Calculated properties

rock-salt MgSe (Fm-3m), at 4.5 GPa | PET-OMAD-S (machine-learned potential) | lattice thermal conductivity at room temperature, averaged over x, y and z: 16.04 W m-1 K-1 | average lattice thermal conductivity of the isotopically pure crystal at room temperature: 16.84 W m-1 K-1